Calculated properties

Task: estimate the B3LYP-D4/C-PCM with 12 explicit outer waters result for [Ce(C6H8N3O2)(H2O)7]²⁺ dissolved in water (tricapped trigonal prismatic, doublet, ligand bound by 1 amine N and 1 carboxyl O, protonated at ring N; ligand, in any protonation state: L-histidinate).
Answer: mean length of the Ce–O bonds to the ligand's carboxyl donors 2.495 Å, ⟨r(Ce–N_amine)⟩ 2.678 Å, average Ce–Ow bond distance 2.630 Å, number of solute–outer water hydrogen bonds with the solute as donor 11 and hydrogen-bond number NHB (donor: outer waters, acceptor: solute) 5

Q: What does HSE06 + transition-state theory with a kT/h prefactor give for O vacancy near the amorphous HfO2/amorphous SiO2 interface (model 2) (5.3 Å into the amorphous SiO2 from interface 1, total charge 0, reaction: Si-Si + HF → Si-F + H-Si) (remark: one path at one site in one model; not checked against measurements)?
A: The decadic logarithm of the forward rate constant in 1/s, corrected for zero-point energy, at 125 °C is -1.9, the decadic logarithm of the forward rate constant in 1/s, corrected for zero-point energy, at 400 °C is 4.4, the log10 of the ZPE-corrected reverse rate constant in s⁻¹ at 125 °C is -27.6 and the log10 of the ZPE-corrected reverse rate constant in s⁻¹ at 400 °C is -10.8.

Task: estimate the r²SCAN+rVV10 result for isolated W atom on defective free-standing ML 1T-TiS2 (one V_S, upper S sublayer) (remark: not checked against measurements; a lower path may be missing; a trap on the path costs more to leave; assumes that the spin changes freely).
Answer: energy barrier for penetration through the sheet from above, measured from the landing site 0.60 eV and through-sheet diffusion barrier from below, starting at the landing site 1.11 eV

Task: estimate the r2SCAN result for phosphorus incorporated on the silicon sublattice paired with boron incorporated on the germanium sublattice (P_Si–B_Ge) in zinc-blende Si0.5Ge0.5 (F-43m) (atomically ordered alloy, C_3v-symmetric defect with q = 0).
Answer: defect bond length d_P-B from a single-k-point calculation in the 64-site supercell 2.091 Å and total magnetic moment (spin contribution) 0 μ_B

Task: estimate the PBEsol (partly with r²SCAN force constants) + T-matrix and Boltzmann transport result for a magnesium interstitial defect (Mg_i) in rutile germania (q = +2, defect density 1×10²⁰ cm⁻³, without phonon-carrier scattering, orientational average) (remark: the same calculation in r2SCAN missed its lab check on dopants that give free carriers; the defect's scattering is probably a little low).
Answer: phonon thermal conductivity at room temperature including only the defect's force-constant perturbation and not its mass 29.5 W/(m·K)

Task: estimate the LDA + Kubo-Greenwood on PBEsol geometries result for randomly distributed W_Ta substitutional defects in cubic Ta (tantalum metal) (Im-3m) (N_defects/N_sites = 12.0/100, static ions, directional average).
Answer: residual resistivity ρ0 5.2 μΩ·cm and specific residual resistivity of the defects ρ0/c 0.43 μΩ cm per % of sites

Q: What does RPBE//rev-vdW-DF2 give for the elementary step Si3H8* ⟶ SiH3SiH2* + SiH3* on CoSi2(111) (Si termination) precovered with 6.3 CH2CHCH2/nm² (supercell area of 1.12 nm²) (remark: not checked against measurements; the surface itself rearranges; the layer rearranges into a higher form than its reference, and a lower one may exist; the search may have missed a lower arrangement of the layer)?
A: The ΔEr (each adsorbed species calculated separately) is 2.35 eV.

Task: estimate the optB86b-vdW on r²SCAN geometries result for vacancy-assisted cadmium migration in cubic IrAl (Pm-3m) (Ir-site substitutional–vacancy pair, vacancy also on the Ir site) (remark: the same calculation in r2SCAN missed its lab check; an upper bound).
Answer: activation energy of diffusion at a fixed vacancy concentration 4.25 eV

Q: What does TASK give for In on As's site near the interface of HfO2 on In-terminated InAs(001) (5.0 Å into the InAs from interface 2, the lower cation-terminated (001) face of InAs against HfO2, at a site bonded to 4 In) (remark: one site in one model; the same calculation in HSE06 missed its lab check)?
A: The defect effective U parameter centered on charge state +1 is 0.35 eV, the defect effective U parameter centered on charge state 0 is 0.28 eV and the defect effective U parameter centered on charge state -1 is 0.35 eV.

Task: estimate the r²SCAN with semicore states result for a Zn atom (bonded to 4 O at 1.93 to 2.01 Å) in amorphous In-Zn oxide (In:Zn = 1:2) (defect-free, quenched sample 3) (remark: such values missed their lab check; a learned potential made the glass).
Answer: QCC C_Q for Zn-67 -15.2 MHz

Q: What does TASK give for an O vacancy near the interface of Al2O3 on In-terminated InP(001) (3.3 Å into the amorphous Al2O3 from interface 2, the lower cation-terminated (001) face of InP against Al2O3, at a site bonded to 3 Al) (remark: one site in one model; a metastable level in HSE06; the same calculation in HSE06 missed its lab check)?
A: The +1/0 trap level above the InP valence band edge is 1.05 eV.

Task: estimate the binary-encounter-Bethe (BEB) theory on G0W0 levels//ωB97X-D3(BJ) result for gaseous Y(tBu)Cl2 (name: (tert-butyl)dichloroyttrium) (remark: not checked against measurements).
Answer: Maxwellian electron-impact ionization rate coefficient at Te = 2 eV 7.6e-16 m³/s, Maxwellian electron-impact ionization rate coefficient at Te = 3 eV 5.7e-15 m³/s, Maxwellian electron-impact ionization rate coefficient at Te = 5 eV 3.5e-14 m³/s and Maxwellian electron-impact ionization rate coefficient at Te = 10 eV 1.7e-13 m³/s